DFT results

compound, space group, case, method, E_vac − EF [eV]
InZnHf₂, -, "film with its surfaces parallel to the (110) planes, thickness ≈ 8 Å, Al substituted for the outermost In", DFT-HSE06, 3.9
AgW₇(100) surface, #65, t_film = 7.9 Å, HISS, 4.1
CoFe, -, "(110) film, about 8 Å thick", DFT-r2SCAN, 4.9
Ti4CrGe3, I4/mcm, "(101) surface, 4.4 Å film", DFT-r2SCAN, 4.0
In₄MgSr₅(110) surface, #123, t_film = 8.6 Å, HSE12s, 3.2
ZrS, -, "(100) film, about 9 Å thick", AM05, 3.0
SnTa(001) surface, #198, t_film = 8.1 Å, HSE03, 4.2
Ir₂Lu₅(001) surface, #15, t_film = 7.0 Å, HISS, 3.2